According to HSE06 hybrid DFT, a Si vacancy with 2 N in place of 2 C beside it near the interface of nitrided SiO2 on the polar faces of 4H-SiC (3.2 Å into the 4H-SiC from interface 1, the Si face, (0001), of 4H-SiC against nitrided SiO2) (remark: one site in one model; this method missed its lab check) has an isotropic C-13 hyperfine coupling of the atom with the most spin (charge state -1) of 104.7 MHz.